formula & system & theory & remark & result \\
\hline
near-interfacial V_O defect containing 2 added H atoms, a-Al$_2$O$_3$ on a-InGa$_3$Zn$_2$O$_8$ & within non-crystalline InGa$_3$Zn$_2$O$_8$, 0.8 Å from interface no. 2 & HISS & one site in one model; the glass itself may hold the carrier; the passivant doesn't stay bonded at the defect; an unsure charge correction; the same calculation in HSE06 missed its lab check & defect level (+4/+2) above E$_V$ of a-InGa$_3$Zn$_2$O$_8$ 3.60 eV \\
bcc Mo(110) / Pnma Rh2Si(010) junction & from bottom to top, interface supercell of 6:1 surface cells, strain no more than 2.4%, close-packed rows 5° off those of the crystal before & r²SCAN & an idealized interface & Q$_{Bader}$/A of the lower Mo 3.6 e/nm²; net Bader charge per unit area of the upper Rh$_2$Si -3.6 e/nm² \\